DFT results

At the LDA level, ordered Si0.125Ge0.875 [#8] (remark: doubtful: it includes the strain energy of another functional's geometry) shows a ΔE_mix vs. P63/mmc Si and P63/mmc Ge of 6.666 meV/atom.

At the r2SCAN level, Si3Ge [P3m1] shows a ΔE_mix vs. P63/mmc Si and P63/mmc Ge of 7.924 meV/atom.